First-principles data

| crystal | symmetry | method | formation energy referenced to the I$\bar{4}$m2 phases of EuMgAl$_{3}$ and EuZnAl$_{3}$ [meV atom⁻¹] | ν$_{VRH}$ | longitudinal acoustic velocity (polycrystalline average) [km/s] | polycrystalline transverse sound velocity [km/s] | Debye temperature Θ$_{D}$ from the average sound velocity [K] |
|---|---|---|---|---|---|---|---|
| Eu2MgZnAl6 | C222 | hybrid DFT (HSE06) | 2.417 | 0.187 | 5.158 | 3.201 | 375.2 |